Computed values

- ScTeSe4 in #12, free-standing 2D crystal, thickness of 3 layers: r2SCAN+D3(BJ) (remark: doubtful: the cells may differ in a second way, such as a distortion that only some of them made, so their differences needn't come from the stated change) average DOS within approximately ±0.2 eV of the Fermi level 0.284 states/eV per atom
- Ag4In5, (100) thin film, thickness ≈ 10 Å, Sn substituted for the outermost In: rev-vdW-DF2 average DOS within approximately ±0.2 eV of the Fermi level 0.363 states/eV per atom
- ZrBi in #129, (1 0 0) slab, slab thickness = 11.9 Å: rMS-RPBEl average DOS within approximately ±0.2 eV of the Fermi level 0.597 states/eV per atom
- MgYPt2Si2 in P-3m1, (11-20) surface, 4.2 Å film: v2-sregTM average DOS within approximately ±0.2 eV of the Fermi level 0.617 states/eV per atom
- Ir3Ni7 in #12, (1 0 0) slab, slab thickness = 12.6 Å: PBEsol average DOS within approximately ±0.2 eV of the Fermi level 1.832 states/eV per atom
- ZrTi3Nb3, (001) film, about 15 Å thick (on the ordered crystal's own axes), with Hf for the outermost Zr: PBEsol average DOS within approximately ±0.2 eV of the Fermi level 1.520 states/eV per atom
- Mn3Co5Ni2 in #123, (1 1 0) slab, slab thickness = 3.4 Å: r²SCAN (remark: not the ground state) average DOS within approximately ±0.2 eV of the Fermi level 0.610 states/eV per atom, spin polarization ratio near the Fermi energy -63.75 %, largest atomic spin magnetic moment 3.964 μ_B
- Hf2NiZnN in #129: r²SCAN average DOS within approximately ±0.2 eV of the Fermi level 0.401 states/eV per atom